{"compound": "gaseous ClCO", "system": "name: chloroformyl radical", "method": "binary-encounter-Bethe (BEB) theory on Hartree-Fock orbitals with an ωB97M-V threshold", "remark": "not checked against measurements", "total electron-impact ionization cross section at 100 eV [Å²]": 5.58, "total electron-impact ionization cross section at 200 eV [Å²]": 4.61, "total electron-impact ionization cross section at 500 eV [Å²]": 2.78, "total electron-impact ionization cross section at 1000 eV [Å²]": 1.71}
{"compound": "gaseous MeOH", "system": "name: methanol", "method": "binary-encounter-Bethe (BEB) theory on Hartree-Fock orbitals with an ωB97M-V threshold", "remark": "not checked against measurements", "total electron-impact ionization cross section at 100 eV [Å²]": 4.77, "total electron-impact ionization cross section at 200 eV [Å²]": 3.97, "total electron-impact ionization cross section at 500 eV [Å²]": 2.41, "total electron-impact ionization cross section at 1000 eV [Å²]": 1.48}
{"compound": "gaseous HOCO", "system": "name: hydroxyformyl radical", "method": "binary-encounter-Bethe (BEB) theory on Hartree-Fock orbitals with an ωB97M-V threshold", "remark": "not checked against measurements", "total electron-impact ionization cross section at 100 eV [Å²]": 4.42, "total electron-impact ionization cross section at 200 eV [Å²]": 3.88, "total electron-impact ionization cross section at 500 eV [Å²]": 2.46, "total electron-impact ionization cross section at 1000 eV [Å²]": 1.54}
{"compound": "gaseous ZrO(OH)2", "system": "name: dihydroxooxozirconium", "method": "binary-encounter-Bethe (BEB) theory on Hartree-Fock orbitals with an ωB97M-V threshold", "remark": "not checked against measurements; Hartree-Fock's electronic state may differ from DFT's", "total electron-impact ionization cross section at 100 eV [Å²]": 9.35, "total electron-impact ionization cross section at 200 eV [Å²]": 7.96, "total electron-impact ionization cross section at 500 eV [Å²]": 4.94, "total electron-impact ionization cross section at 1000 eV [Å²]": 3.06}
{"compound": "gaseous NiHCl", "system": "name: chlorohydridonickel", "method": "binary-encounter-Bethe (BEB) theory on Hartree-Fock orbitals with an ωB97M-V threshold", "remark": "not checked against measurements; Hartree-Fock's electronic state may differ from DFT's", "total electron-impact ionization cross section at 100 eV [Å²]": 6.43, "total electron-impact ionization cross section at 200 eV [Å²]": 5.27, "total electron-impact ionization cross section at 500 eV [Å²]": 3.29, "total electron-impact ionization cross section at 1000 eV [Å²]": 2.07}
{"compound": "gaseous ZrCl4(OMe2)", "system": "name: tetrachloro(dimethyl ether)zirconium", "method": "binary-encounter-Bethe (BEB) theory on Hartree-Fock orbitals with an ωB97M-V threshold", "remark": "not checked against measurements; Hartree-Fock's electronic state may differ from DFT's", "total electron-impact ionization cross section at 100 eV [Å²]": 21.8, "total electron-impact ionization cross section at 200 eV [Å²]": 17.3, "total electron-impact ionization cross section at 500 eV [Å²]": 10.2, "total electron-impact ionization cross section at 1000 eV [Å²]": 6.15}
{"compound": "gaseous GeOBr", "system": "name: bromooxogermanium", "method": "binary-encounter-Bethe (BEB) theory on Hartree-Fock orbitals with an ωB97M-V threshold", "remark": "not checked against measurements; its ionization threshold is unsure", "total electron-impact ionization cross section at 100 eV [Å²]": 7.66, "total electron-impact ionization cross section at 200 eV [Å²]": 5.92, "total electron-impact ionization cross section at 500 eV [Å²]": 3.41, "total electron-impact ionization cross section at 1000 eV [Å²]": 2.05}
{"compound": "gaseous SeF3", "system": "name: selenium trifluoride", "method": "binary-encounter-Bethe (BEB) theory on Hartree-Fock orbitals with an ωB97M-V threshold", "remark": "not checked against measurements", "total electron-impact ionization cross section at 100 eV [Å²]": 5.82, "total electron-impact ionization cross section at 200 eV [Å²]": 5.31, "total electron-impact ionization cross section at 500 eV [Å²]": 3.49, "total electron-impact ionization cross section at 1000 eV [Å²]": 2.22}
{"compound": "gaseous TMDSO", "system": "name: 1,1,3,3-tetramethyldisiloxane", "method": "binary-encounter-Bethe (BEB) theory on Hartree-Fock orbitals with an ωB97M-V threshold", "remark": "not checked against measurements", "total electron-impact ionization cross section at 100 eV [Å²]": 18.7, "total electron-impact ionization cross section at 200 eV [Å²]": 14.7, "total electron-impact ionization cross section at 500 eV [Å²]": 8.57, "total electron-impact ionization cross section at 1000 eV [Å²]": 5.18}
{"compound": "gaseous GaMe2(O2CH)", "system": "name: (formato)dimethylgallium", "method": "binary-encounter-Bethe (BEB) theory on Hartree-Fock orbitals with an ωB97M-V threshold", "remark": "not checked against measurements", "total electron-impact ionization cross section at 100 eV [Å²]": 12.7, "total electron-impact ionization cross section at 200 eV [Å²]": 10.6, "total electron-impact ionization cross section at 500 eV [Å²]": 6.60, "total electron-impact ionization cross section at 1000 eV [Å²]": 4.14}
{"compound": "gaseous BMe2(SiCl3)", "system": "name: dimethyl(trichlorosilyl)borane", "method": "binary-encounter-Bethe (BEB) theory on Hartree-Fock orbitals with an ωB97M-V threshold", "remark": "not checked against measurements", "total electron-impact ionization cross section at 100 eV [Å²]": 18.4, "total electron-impact ionization cross section at 200 eV [Å²]": 14.3, "total electron-impact ionization cross section at 500 eV [Å²]": 8.22, "total electron-impact ionization cross section at 1000 eV [Å²]": 4.93}
{"compound": "gaseous MoO2Cl(OH)", "system": "name: chloro(hydroxo)dioxomolybdenum", "method": "binary-encounter-Bethe (BEB) theory on Hartree-Fock orbitals with an ωB97M-V threshold", "remark": "not checked against measurements; Hartree-Fock's electronic state may differ from DFT's", "total electron-impact ionization cross section at 100 eV [Å²]": 10.5, "total electron-impact ionization cross section at 200 eV [Å²]": 8.97, "total electron-impact ionization cross section at 500 eV [Å²]": 5.57, "total electron-impact ionization cross section at 1000 eV [Å²]": 3.45}
{"compound": "gaseous GaMe2Cl", "system": "name: chlorodimethylgallium", "method": "binary-encounter-Bethe (BEB) theory on Hartree-Fock orbitals with an ωB97M-V threshold", "remark": "not checked against measurements", "total electron-impact ionization cross section at 100 eV [Å²]": 11.6, "total electron-impact ionization cross section at 200 eV [Å²]": 9.21, "total electron-impact ionization cross section at 500 eV [Å²]": 5.53, "total electron-impact ionization cross section at 1000 eV [Å²]": 3.42}
{"compound": "gaseous Al(GeH3)Cl2", "system": "name: dichloro(germyl)aluminium", "method": "binary-encounter-Bethe (BEB) theory on Hartree-Fock orbitals with an ωB97M-V threshold", "remark": "not checked against measurements", "total electron-impact ionization cross section at 100 eV [Å²]": 12.4, "total electron-impact ionization cross section at 200 eV [Å²]": 9.30, "total electron-impact ionization cross section at 500 eV [Å²]": 5.21, "total electron-impact ionization cross section at 1000 eV [Å²]": 3.09}
{"compound": "gaseous B2Cl4", "system": "name: diboron tetrachloride", "method": "binary-encounter-Bethe (BEB) theory on Hartree-Fock orbitals with an ωB97M-V threshold", "remark": "not checked against measurements", "total electron-impact ionization cross section at 100 eV [Å²]": 14.4, "total electron-impact ionization cross section at 200 eV [Å²]": 11.2, "total electron-impact ionization cross section at 500 eV [Å²]": 6.46, "total electron-impact ionization cross section at 1000 eV [Å²]": 3.88}
{"compound": "gaseous Ta(tBu)Cl4", "system": "name: (tert-butyl)tetrachlorotantalum", "method": "binary-encounter-Bethe (BEB) theory on Hartree-Fock orbitals with an ωB97M-V threshold", "remark": "not checked against measurements; Hartree-Fock's electronic state may differ from DFT's", "total electron-impact ionization cross section at 100 eV [Å²]": 25.0, "total electron-impact ionization cross section at 200 eV [Å²]": 19.7, "total electron-impact ionization cross section at 500 eV [Å²]": 11.5, "total electron-impact ionization cross section at 1000 eV [Å²]": 6.94}
{"compound": "gaseous CrO2Cl(NH2)", "system": "name: amidochlorodioxochromium", "method": "binary-encounter-Bethe (BEB) theory on Hartree-Fock orbitals with an ωB97M-V threshold", "remark": "not checked against measurements; its ionization threshold is unsure; Hartree-Fock's electronic state may differ from DFT's", "total electron-impact ionization cross section at 100 eV [Å²]": 10.4, "total electron-impact ionization cross section at 200 eV [Å²]": 8.84, "total electron-impact ionization cross section at 500 eV [Å²]": 5.51, "total electron-impact ionization cross section at 1000 eV [Å²]": 3.42}
{"compound": "gaseous Lu(OH)3", "system": "name: trihydroxolutetium", "method": "binary-encounter-Bethe (BEB) theory on Hartree-Fock orbitals with an ωB97M-V threshold", "remark": "not checked against measurements; Hartree-Fock's electronic state may differ from DFT's", "total electron-impact ionization cross section at 100 eV [Å²]": 9.43, "total electron-impact ionization cross section at 200 eV [Å²]": 8.35, "total electron-impact ionization cross section at 500 eV [Å²]": 5.57, "total electron-impact ionization cross section at 1000 eV [Å²]": 3.66}
{"compound": "gaseous ICl3", "system": "name: iodine trichloride", "method": "binary-encounter-Bethe (BEB) theory on Hartree-Fock orbitals with an ωB97M-V threshold", "remark": "not checked against measurements", "total electron-impact ionization cross section at 100 eV [Å²]": 13.1, "total electron-impact ionization cross section at 200 eV [Å²]": 9.98, "total electron-impact ionization cross section at 500 eV [Å²]": 5.67, "total electron-impact ionization cross section at 1000 eV [Å²]": 3.38}
{"compound": "gaseous AlMe2(NCO)", "system": "name: (isocyanato)dimethylaluminium", "method": "binary-encounter-Bethe (BEB) theory on Hartree-Fock orbitals with an ωB97M-V threshold", "remark": "not checked against measurements", "total electron-impact ionization cross section at 100 eV [Å²]": 12.3, "total electron-impact ionization cross section at 200 eV [Å²]": 9.89, "total electron-impact ionization cross section at 500 eV [Å²]": 5.86, "total electron-impact ionization cross section at 1000 eV [Å²]": 3.57}
{"compound": "gaseous HfCl4(CO)", "system": "name: carbonyltetrachlorohafnium", "method": "binary-encounter-Bethe (BEB) theory on Hartree-Fock orbitals with an ωB97M-V threshold", "remark": "not checked against measurements; Hartree-Fock's electronic state may differ from DFT's", "total electron-impact ionization cross section at 100 eV [Å²]": 17.2, "total electron-impact ionization cross section at 200 eV [Å²]": 13.7, "total electron-impact ionization cross section at 500 eV [Å²]": 8.03, "total electron-impact ionization cross section at 1000 eV [Å²]": 4.87}
{"compound": "gaseous AsOCl", "system": "name: chlorooxoarsenic", "method": "binary-encounter-Bethe (BEB) theory on Hartree-Fock orbitals with an ωB97M-V threshold", "remark": "not checked against measurements", "total electron-impact ionization cross section at 100 eV [Å²]": 7.37, "total electron-impact ionization cross section at 200 eV [Å²]": 5.87, "total electron-impact ionization cross section at 500 eV [Å²]": 3.45, "total electron-impact ionization cross section at 1000 eV [Å²]": 2.09}
{"compound": "gaseous SnH2Me2", "system": "name: dihydridodimethyltin", "method": "binary-encounter-Bethe (BEB) theory on Hartree-Fock orbitals with an ωB97M-V threshold", "remark": "not checked against measurements", "total electron-impact ionization cross section at 100 eV [Å²]": 10.1, "total electron-impact ionization cross section at 200 eV [Å²]": 7.68, "total electron-impact ionization cross section at 500 eV [Å²]": 4.34, "total electron-impact ionization cross section at 1000 eV [Å²]": 2.59}
{"compound": "gaseous BH2(NHMe)", "system": "name: (methylamino)borane", "method": "binary-encounter-Bethe (BEB) theory on Hartree-Fock orbitals with an ωB97M-V threshold", "remark": "not checked against measurements", "total electron-impact ionization cross section at 100 eV [Å²]": 7.36, "total electron-impact ionization cross section at 200 eV [Å²]": 5.84, "total electron-impact ionization cross section at 500 eV [Å²]": 3.42, "total electron-impact ionization cross section at 1000 eV [Å²]": 2.08}